{"formula": "Ga(010) contact to monolayer antimonene", "xc": "r2SCAN+rVV10 with HSE06 band edges", "remark": "the sheet didn't stay whole; this method failed a lab check: a barrier's change between two contacts, against spectra", "n-type barrier height [eV]": 0.820, "p-type barrier height [eV]": 0.650}
{"formula": "LaCu2(10-11) contact on AlGaN2(010) [wurtzite (10-10)]", "xc": "r2SCAN+rVV10 with HSE06 band edges", "remark": "this method failed a lab check: a barrier's change between two metals on one substrate", "n-type barrier height [eV]": 2.17, "p-type barrier height [eV]": 2.22}
{"formula": "BaZnO2(0001) on a 4H SiC(10-10) substrate", "xc": "r2SCAN+rVV10 with HSE06 band edges", "valence band discontinuity ΔE_v (positive if higher in BaZnO2) [eV]": -1.54, "conduction band discontinuity ΔE_c (positive if higher in BaZnO2) [eV]": -0.696}
{"formula": "MgInF3", "sg": "Pm-3m", "xc": "HSE06 with spin-orbit coupling where it matters, averaged at 300 K", "HSE06 mean hole effective mass m_h* [mₑ]": 1.38}
{"formula": "Fm-3m Au(100) on Pnma PbCl2(100), fit 3", "xc": "r2SCAN+rVV10 with HSE06 band edges", "remark": "this method failed a lab check: a barrier's change between two metals on one substrate", "n-type barrier height [eV]": 1.34, "p-type barrier height [eV]": 2.92}
{"formula": "F-43m CdS(110) on Cc BiScO3(010)", "xc": "r2SCAN+rVV10 with HSE06 band edges", "valence band discontinuity ΔE_v (positive if higher in CdS) [eV]": 0.507, "conduction band discontinuity ΔE_c (positive if higher in CdS) [eV]": -0.969}
{"formula": "NbRh3(100) contact on rhombohedral GeTe(11-20)", "xc": "r2SCAN+rVV10 with HSE06 band edges", "remark": "this method failed a lab check: a barrier's change between two metals on one substrate", "n-type barrier height [eV]": 0.694}
{"formula": "P63/mmc Zr2InN(0001) on P42/mnm MgSb2O6(001)", "xc": "r2SCAN+rVV10", "shortest interatomic distance across the interface [angstrom]": 2.05, "interface dipole (ID) [eV]": -0.658}
{"formula": "hexagonal Co(10-10)/CuAu3(100)", "xc": "r2SCAN+rVV10", "work of separation [J m⁻²]": 3.46, "shortest interatomic distance across the interface [angstrom]": 2.32, "ΔΦ (Co relative to CuAu3) [eV]": -0.152}
{"formula": "BaSe(100)/SrSi6N8(100)", "xc": "r2SCAN+rVV10", "work of separation [J m⁻²]": 1.68, "shortest interatomic distance across the interface [angstrom]": 2.34, "interface dipole (ID) [eV]": -1.88}
{"formula": "MgRu–amorphous Al2O3 interface", "xc": "r2SCAN meta-GGA", "remark": "a learned potential made the glass", "vacuum work function of the separated metal slab [eV]": 3.29, "work of separation with slabs frozen at the interface geometry [J m⁻²]": 1.77}
{"formula": "Ni(100) contact to monolayer MoTe2", "xc": "r2SCAN+rVV10 with HSE06 band edges", "remark": "this method failed a lab check: a barrier's change between two contacts, against spectra", "n-type barrier height [eV]": 0.688, "p-type barrier height [eV]": 0.688}
{"formula": "MgSiN2(120)/ScAlN2(100) [wurtzite (11-20)], coincidence cell 2", "xc": "r2SCAN+rVV10", "work of separation [J m⁻²]": 2.19, "shortest interatomic distance across the interface [angstrom]": 1.55, "interface dipole (ID) [eV]": 0.441}
{"formula": "I4/mmm In(101) on Pm-3m ScF3(110)", "xc": "r2SCAN+rVV10 with HSE06 band edges", "remark": "this method failed a lab check: a barrier's change between two metals on one substrate", "n-type barrier height [eV]": 0.697, "p-type barrier height [eV]": 8.10}
{"formula": "GaN channel with an amorphous La0.7Sr0.3O1.35 dielectric", "xc": "r2SCAN with hybrid band edges", "remark": "a learned potential made the glass; this method failed a lab check: barrier for electrons", "conduction band discontinuity ΔE_c (positive if higher in La0.7Sr0.3O1.35) [eV]": 1.57}
{"formula": "Pt(111)/K2Te(111), coincidence cell 2", "xc": "r2SCAN+rVV10", "shortest interatomic distance across the interface [angstrom]": 2.76, "interface dipole (ID) [eV]": 4.48}